Q: What does r²SCAN give for Fe7Co (space group Cmmm)?
A: The magnetic moment is 2.52 μB per atom.